{"compound": "L10 FeNi2Ga", "expt.": "FeNi2Ga (orthorhombic martensite): saturation moment per atom = 0.792 μB (5 K)", "method": "v2-sregTM", "magnetic moment [μB/atom]": 0.84}
{"compound": "Al4NPAs2", "space_group": "P3m1, No. 156", "method": "MS-PBEl", "theoretical band gap [eV]": 0.15}
{"compound": "SrAg2Al2", "space_group": "P4/nmm, No. 129", "method": "HSEsol", "bulk modulus [GPa]": 65}
{"compound": "Pd4Ni4Si3Ge", "space_group": "I4mm, No. 107", "method": "DFT (PBEsol)", "density [g/cm³]": 8.952, "mean distance to the nearest neighbour [Å]": 2.325, "lattice constant a [Å]": 4.994, "lattice constant c [Å]": 12.16, "mean distance from the Ni site to its 12 nearest neighbours [Å]": 2.543}
{"compound": "MgCd4Zn3S8", "space_group": "P3m1, No. 156", "system": "-0.8% axial strain in the [0001] direction", "method": "DFT (PBEsol)", "volume [Å³/atom]": 22.3}
{"compound": "Ti2NbMn3", "space_group": "P4/mmm, No. 123", "system": "-2.25% axial strain in the [001] direction", "method": "SCAN", "reflectance at 589 nm [%]": 56.25, "refractive index at 589 nm": 5.122, "extinction coefficient at 589 nm": 3.059, "refractive index at 193 nm": 0.740, "extinction coefficient at 193 nm": 2.747}
{"compound": "La6GeTe3S2", "space_group": "C2/m, No. 12", "system": "-1.2% axial strain in the [010] direction", "method": "DFT (LDA)", "density of states within about 0.4 eV of the Fermi level [states/eV per atom]": 0.426}
{"compound": "Rb2O", "space_group": "Pnma, No. 62", "method": "DFT (PBEsol)", "theoretical smallest direct gap [eV]": 1.890}
{"compound": "Ti2FePd9", "space_group": "P4/mmm, No. 123", "system": "+1.5% shear, axes [001] and [100]", "method": "HSE12s", "density of states within about 0.4 eV of the Fermi level [states/eV per atom]": 0.193, "spin polarisation near the Fermi level [%]": 9.21, "largest spin moment on one atom [μB]": 4.113}
{"compound": "Fe2Se3", "space_group": "R-3c, No. 167", "method": "DFT (PBEsol)", "density of states within about 0.2 eV of the Fermi level [states/eV per atom]": 0.661}
{"compound": "ReW3S4Se4", "space_group": "Imm2, No. 44", "method": "MS0", "density of states within about 0.4 eV of the Fermi level [states/eV per atom]": 0.200}
{"compound": "CuZrF6", "space_group": "P-3, No. 147", "method": "HSE06+D3(BJ)", "magnetic moment [μB/atom]": 0.12}
{"compound": "ZrIr7", "space_group": "Fm-3m, No. 225", "method": "rMS-RPBEl", "density of states within about 0.2 eV of the Fermi level [states/eV per atom]": 0.733}
{"compound": "TiNi2", "space_group": "Fd-3m, No. 227", "method": "EAM (force field)", "longitudinal speed of sound in a polycrystal [km/s]": 5.726, "transverse speed of sound in a polycrystal [km/s]": 3.072, "elastic Debye temperature [K]": 436.0}
{"compound": "KYbBr3", "space_group": "Pm-3m, No. 221", "system": "biaxial ε∥ = -0.75%, (111) plane", "method": "GAM", "electron effective mass [m_e]": 0.36}
{"compound": "CuAgC4N6", "space_group": "Amm2, No. 38", "system": "biaxial ε∥ = +1%, (001) plane", "method": "DFT (r2SCAN)", "remark": "doubtful", "hole mass (harmonic mean over directions) [m_e]": 6.123}
{"compound": "4H-SiC", "space_group": "P6_3mc, No. 186", "system": "+1.2% shear, axes [1-100] and [0001]", "expt.": "unstrained SiC (4H, P63mc): electron mass = 0.36 m_e (300 K)", "method": "DFT (LDA)", "remark": "doubtful", "electron effective mass [m_e]": 0.35}
{"compound": "ScLaSe3", "space_group": "P2_1/m, No. 11", "method": "hybrid DFT (HSE06)", "lowest optical phonon at the zone centre (negative if imaginary) [cm⁻¹]": 33.31}
{"compound": "Mg2Zn3S4Te", "space_group": "R3m, No. 160", "method": "DFT (PBEsol)", "median energy of the optical transitions [eV]": 5.640}
{"compound": "C10H7P3", "space_group": "P-1, No. 2", "method": "r2SCAN+D3(BJ)", "formation energy [eV/atom]": 0.15}
{"compound": "NbCo2Pb", "space_group": "Fm-3m", "method": "DFT (PBEsol)", "density of states within about 0.2 eV of the Fermi level [states/eV per atom]": 1.274, "mean Fermi velocity [10⁵ m/s]": 1.514, "spin polarisation near the Fermi level [%]": -64.56, "largest spin moment on one atom [μB]": 0.781}
{"compound": "Mn3Fe2Pd", "space_group": "P3m1", "method": "DFT (r2SCAN)", "remark": "not the ground state", "transverse speed of sound in a polycrystal [km/s]": 2.294, "elastic Debye temperature [K]": 316.1}
{"compound": "Mn2PtAl3", "space_group": "Pmmm, No. 47", "system": "90° magnetic spiral", "method": "DFT (PBEsol)", "volume [Å³/atom]": 13.0}
{"compound": "TiMoPt4Ag2", "space_group": "P-4m2, No. 115", "method": "SevenNet-0 (machine-learned potential)", "elastic constant C44 [GPa]": 66.44, "Poisson's ratio (Hill average)": 0.375, "longitudinal speed of sound in a polycrystal [km/s]": 4.442, "transverse speed of sound in a polycrystal [km/s]": 1.984, "elastic Debye temperature [K]": 264.7}